First-principles data

| crystal | case | method | remark | result |
|---|---|---|---|---|
| amorphous SiO2 with 4.1×10¹⁴ OH/cm² | reaction [CH3O3S]* + HfCp(NMe2)3 → NMe2* + [CH3O3S]Hf(C5H5)(NMe2)2 (HfCp(NMe2)3 = (cyclopentadienyl)tris(dimethylamido)hafnium) at a full inhibitor layer of methanesulfonic acid (bound by MeSO3H + OH* → CH3SO3* + H2O; 3.4 per nm²), 1.45 nm² periodic slab, gas held at 10 Pa | transition-state theory on ωB97M-V//r2SCAN+rVV10 | not checked against measurements; an unconfirmed saddle; one patch of a glass that a learned potential made; the slab has a lower form; with estimated vibrations | log10(r_net / s⁻¹) per site at 150 °C, competing reactions neglected -10.9; log10(r_net / s⁻¹) per site at 250 °C, competing reactions neglected -9.8; log10(r_net / s⁻¹) per site at 350 °C, competing reactions neglected -9.0 |
| the reaction CNH* → NH* + C* on Si-terminated NiSi2(111) | - | harmonic transition-state theory on optB88-vdW//rev-vdW-DF2 | the same calculation in rev-vdW-DF2 missed its lab check on barriers; the surface itself rearranges; a lower minimum than the products' lies just after the saddle | log10(k_rev/s⁻¹) at 300 °C, per site at unit coverages 6.1 |